Calculated properties

Substitutional Tc on the Ga site in indium gallium zinc oxide in P2/m (Ga and Zn ordered in rows, charge 0, spin 2, about Cs symmetry, nucleus: In with 6 O at 2.15 to 2.29 Å, 3.77 Å from the atom with the most spin) was studied in r2SCAN on HSE06 geometries, where its e²Qq/h of ¹¹⁵In equals 214 MHz and its Voronoi spin population of the atom equals 0.003 electrons.